{"formula": "HgCu2SiO4", "sg": "I-42m", "xc": "r2SCAN+rVV10", "crystal density [g cm⁻³]": 7.34, "E_hull (compound itself excluded from the hull) [meV per atom]": 247, "cohesion energy [eV per atom]": 4.45, "DOS(E_F) [per eV per atom]": 0.62}
{"formula": "Ag2BeSiO4", "sg": "Pc", "xc": "r²SCAN", "crystal density [g cm⁻³]": 5.88, "E_hull (compound itself excluded from the hull) [meV per atom]": 14, "cohesion energy [eV per atom]": 5.13}
{"formula": "TaSbO4F2", "sg": "P-3m1", "xc": "r²SCAN", "crystal density [g cm⁻³]": 5.67, "E_hull (compound itself excluded from the hull) [meV per atom]": 39, "cohesion energy [eV per atom]": 5.42}
{"formula": "Ni11Ir24In", "sg": "Pmmm", "xc": "r²SCAN", "crystal density [g cm⁻³]": 18.65, "E_hull (compound itself excluded from the hull) [meV per atom]": 47, "cohesion energy [eV per atom]": 6.22, "DOS(E_F) [per eV per atom]": 1.05}
{"formula": "Al4SrK2Si4", "sg": "I4/mmm", "xc": "r²SCAN", "crystal density [g cm⁻³]": 2.54, "E_hull (compound itself excluded from the hull) [meV per atom]": 38, "cohesion energy [eV per atom]": 3.53, "DOS(E_F) [per eV per atom]": 0.22}
{"formula": "PdSrO3", "sg": "Pnma", "xc": "r2SCAN+rVV10", "crystal density [g cm⁻³]": 6.57, "E_hull (compound itself excluded from the hull) [meV per atom]": 42, "cohesion energy [eV per atom]": 4.64}
{"formula": "AgThRbPo3", "sg": "Cmcm", "xc": "r2SCAN+rVV10", "crystal density [g cm⁻³]": 7.89, "E_hull (compound itself excluded from the hull) [meV per atom]": -23, "cohesion energy [eV per atom]": 3.86}
{"formula": "In7AlSb8", "sg": "F-43m", "xc": "r2SCAN+rVV10", "crystal density [g cm⁻³]": 5.52, "E_hull (compound itself excluded from the hull) [meV per atom]": 5, "cohesion energy [eV per atom]": 2.99}
{"formula": "OsHfN4", "sg": "Cmcm", "xc": "r2SCAN+rVV10", "crystal density [g cm⁻³]": 8.33, "E_hull (compound itself excluded from the hull) [meV per atom]": 505, "cohesion energy [eV per atom]": 6.00}
{"formula": "Y2GeSe", "sg": "R-3m", "xc": "HSE", "crystal density [g cm⁻³]": 5.47}
{"formula": "Na3Dy4BiCu24O32", "sg": "Im-3", "xc": "r2SCAN+U", "crystal density [g cm⁻³]": 7.11, "E_hull (compound itself excluded from the hull) [meV per atom]": 43, "DOS(E_F) [per eV per atom]": 0.14}
{"formula": "Li4O(OH)2", "sg": "I4/mmm", "xc": "optB86b-vdW", "crystal density [g cm⁻³]": 1.69, "E_hull (compound itself excluded from the hull) [meV per atom]": 14}
{"formula": "Au3CuU2", "sg": "Fmmm", "xc": "r²SCAN", "crystal density [g cm⁻³]": 15.69, "E_hull (compound itself excluded from the hull) [meV per atom]": -3, "cohesion energy [eV per atom]": 4.55, "DOS(E_F) [per eV per atom]": 0.34}
{"formula": "Cu10MnPdP4O16", "sg": "P1", "xc": "r²SCAN", "crystal density [g cm⁻³]": 5.12, "E_hull (compound itself excluded from the hull) [meV per atom]": 159, "cohesion energy [eV per atom]": 4.59}
{"formula": "thorium pyrophosphate", "sg": "P2_1", "xc": "r²SCAN", "crystal density [g cm⁻³]": 3.89, "E_hull (compound itself excluded from the hull) [meV per atom]": 12, "cohesion energy [eV per atom]": 6.23, "expt.": "ThP2O7 (α, cubic, Pa-3): density 4.06 g/cm³ (powder)"}
{"formula": "Zn2Ta9Mg4NaB24", "sg": "P6/mmm", "xc": "r²SCAN", "crystal density [g cm⁻³]": 7.57, "E_hull (compound itself excluded from the hull) [meV per atom]": 180, "cohesion energy [eV per atom]": 6.23, "DOS(E_F) [per eV per atom]": 0.22}